## TaO2(110)/tetragonal PbTiO3(100) junction
r2SCAN+rVV10 results
remark: this method failed a lab check: work of separation
work of separation: 1.94 J/m²